Simulation summary

formula & space group & case & theory & result \\
\hline
Hf3P & Cmcm & (010) surface, 10.2 Å film & r2SCAN & electronic DOS in a window of about ±0.2 eV centered on the Fermi energy 0.872 states/eV per atom \\
SnPb2S2Te (10-10) surface & P-3m1 & t_film = 14.8 Å & SCAN+rVV10 & conduction band minimum below the vacuum level 4.09 eV \\